According to r2SCAN, the (010) surface of cesium tin zinc telluride Cs2SnZn2Te4 (C2/m) (4.5 Å thick layer) has an E_vac − E_CBM of 2.71 eV.

At the PET-OMat-S (machine-learned potential) level, the Fe-Al-In compound Fe9Al7In5 (P1) shows a bulk modulus B of 104 GPa.

At the r2SCAN level, the (100) surface of Au-Ag-In compound Au3Ag6In2 (C2/m) (8.7 Å thick layer) shows a mean nearest-neighbor separation of 2.829 Å, a z_max − z_min of the slab's atomic positions of 7.833 Å and a shortest nearest-neighbor distance of 2.769 Å.

At the N12 level, Cd substituting for Ga in perovskite YGaO3 (Pnma) (1 in 8) (remark: doubtful: it includes the strain energy of another functional's geometry) shows a substitutional energy of 4.66 eV.

According to DD-r2SCANH, a neutral oxygen vacancy (V(O)) (site 3 of 4) in KB2TaO6 (Pmn21) (supercell size: 40 atoms) has a theoretical widest DOS gap near the Fermi level E_F of 4.931 eV and a theoretical occupied-unoccupied gap of 4.931 eV.

According to r2SCAN, the (11-20) surface of indium selenide In3Se (R-3m) (9.8 Å thick layer) has an electronic density of states near the Fermi level (within about 0.2 eV) of 0.362 states/eV per atom.

According to r2SCAN, the (010) surface of hafnium zirconium molybdenum carbide HfZr2MoC4 (C2/m) (6.4 Å thick layer) has an electron work function of 3.56 eV.

According to N12, silver substituting for iridium (Ag(Ir)) (site 2 of 3) in V-Ir compound V3Ir5 (Amm2) (1 of 20 replaced) has an electronic density of states near the Fermi level (within about 0.4 eV) of 0.889 states/eV per atom.

According to HISS, hydrogen substituting for fluorine (H(F)) in a sheet of uranium difluoride dioxide (1 of 14 replaced) has an ionization potential of 10.47 eV.

At the PBEsol level, the silver gold indium oxide AgAu3In4O8 (R-3m) shows a mean atomic volume of 14.6 A^3/atom.

At the r2SCAN+D3(BJ) level, the (11-20) surface of gold gallium sulfide AuGaS2 (R-3m) (7.2 Å thick layer) shows an E_vac − E_CBM of 4.00 eV.

According to r2SCAN, the (100) surface of RaMnSbF (P4/nmm) (4.5 Å film) (remark: not the ground state; doubtful: it includes the strain energy of another functional's geometry) has a surface formation energy of 0.60 J m-2.